PdPt₇GeSi₇ (#6), point defect V(Si)× (site 4 of 5), 32 atoms per supercell
functional: DFT-r2SCAN
density of electronic states g(E) within roughly 0.4 eV on either side of the Fermi level: 0.224 states/eV per atom

ordered Hf₀.₂₅Ti₀.₇₅N (#166), point defect V(Ti)× (site 1 of 2), 32 atoms per supercell
functional: DFT-r2SCAN
remark: doubtful: the average over energy may be far from the value at the Fermi level itself, and can even change the other way
density of electronic states g(E) within roughly 0.4 eV on either side of the Fermi level: 0.374 states/eV per atom

HfTi3NbN5 (Imm2)
functional: DFT-r2SCAN
density of electronic states g(E) within roughly 0.4 eV on either side of the Fermi level: 0.425 states/eV per atom

In5Sn (R32), under +2% of biaxial strain in the (0001) plane
functional: optB88-vdW
density of electronic states g(E) within roughly 0.4 eV on either side of the Fermi level: 0.470 states/eV per atom

ordered Hf₀.₅Zr₀.₅S₁.₅Te₀.₅ (#156), point defect As(S) (site 3 of 3), doped with 16.7% arsenic
functional: PBE+D3(BJ)
density of electronic states g(E) within roughly 0.4 eV on either side of the Fermi level: 0.331 states/eV per atom

Si₂CGe (#160)
functional: DFT-PBEsol
density of electronic states g(E) within roughly 0.4 eV on either side of the Fermi level: 0.268 states/eV per atom

ordered Hf₀.₅Zr₀.₅H₂ (#74), point defect V(H)× (next to 6 H, 3 Hf and 1 Zr), 24 atoms per supercell
functional: DFT-PBEsol
density of electronic states g(E) within roughly 0.4 eV on either side of the Fermi level: 0.240 states/eV per atom

tetragonal Nb₄N₃, point defect O(N) (site 1 of 2), doped with 16.7% oxygen
functional: DFT (LDA)
density of electronic states g(E) within roughly 0.4 eV on either side of the Fermi level: 0.375 states/eV per atom

Ir₃Zr₂Li₃B (#160)
functional: DFT (LDA)
remark: doubtful
density of electronic states g(E) within roughly 0.4 eV on either side of the Fermi level: 0.484 states/eV per atom

AlGaNAs (#156), point defect C(N) (1-fold site), doped with 25% carbon
functional: DFT-r2SCAN
density of electronic states g(E) within roughly 0.4 eV on either side of the Fermi level: 0.147 states/eV per atom

Al₂PtLi (#225), point defect Al(Li)×, 32 atoms per supercell
functional: DFT-PBEsol
density of electronic states g(E) within roughly 0.4 eV on either side of the Fermi level: 0.209 states/eV per atom

Ga₄N₂PAs (#156)
functional: DFT-PBEsol
density of electronic states g(E) within roughly 0.4 eV on either side of the Fermi level: 0.078 states/eV per atom

PbGa₄Si (#160)
functional: DFT-PBE
density of electronic states g(E) within roughly 0.4 eV on either side of the Fermi level: 0.423 states/eV per atom

Ta2NbC3 (P-6m2), neutral Ta vacancy (site 1 of 3), 36-atom cell
functional: DFT-r2SCAN
density of electronic states g(E) within roughly 0.4 eV on either side of the Fermi level: 0.295 states/eV per atom

ordered Zr₀.₅Ti₀.₅Si₂ (#38), point defect Sc(Zr), doped with 20% scandium
functional: DFT-PBE
density of electronic states g(E) within roughly 0.4 eV on either side of the Fermi level: 0.271 states/eV per atom

WSiC₂ (#160), point defect Ga(Si), doped with 14.3% gallium
functional: DFT-r2SCAN
density of electronic states g(E) within roughly 0.4 eV on either side of the Fermi level: 0.339 states/eV per atom

ordered Ta₀.₅Nb₀.₅SeTe (#187)
functional: DFT-PBEsol
remark: doubtful
density of electronic states g(E) within roughly 0.4 eV on either side of the Fermi level: 0.783 states/eV per atom

NiCoSi₄ (#59), point defect Al(Si) (10-fold site), 1-in-16 replacement
functional: DFT-PBEsol
density of electronic states g(E) within roughly 0.4 eV on either side of the Fermi level: 0.227 states/eV per atom

δ-TiH2 (Fm-3m), Hf substituting for Ti, 1 in 16
functional: DFT-r2SCAN
density of electronic states g(E) within roughly 0.4 eV on either side of the Fermi level: 0.447 states/eV per atom

ordered TiS₀.₅SeTe₀.₅ (#164), point defect P(Se) (site 1 of 2), doped with 25% phosphorus
functional: DFT (LDA)
remark: doubtful
density of electronic states g(E) within roughly 0.4 eV on either side of the Fermi level: 0.666 states/eV per atom

hcp Ni (P63/mmc), Pt substituting for Ni, 2.78% Pt
functional: vdW-DF-C09
density of electronic states g(E) within roughly 0.4 eV on either side of the Fermi level: 1.647 states/eV per atom
spin polarization ratio near the Fermi energy: -67.27 %
total spin magnetic moment of the cell: 22.23 Bohr magnetons
maximum local spin moment: 0.639 Bohr magnetons

rock salt ZrC
functional: rev-vdW-DF2
density of electronic states g(E) within roughly 0.4 eV on either side of the Fermi level: 0.163 states/eV per atom

Ni₅Pd₃ (#6), point defect Co(Pd) (next to 4 Ni and 8 Pd), doped with 16.7% cobalt
functional: AM05
density of electronic states g(E) within roughly 0.4 eV on either side of the Fermi level: 1.587 states/eV per atom
spin polarization ratio near the Fermi energy: -67.69 %
total spin magnetic moment of the cell: 10.1 Bohr magnetons
maximum local spin moment: 1.898 Bohr magnetons

SnAgNi₂ (#225)
functional: DFT-PBE
density of electronic states g(E) within roughly 0.4 eV on either side of the Fermi level: 0.597 states/eV per atom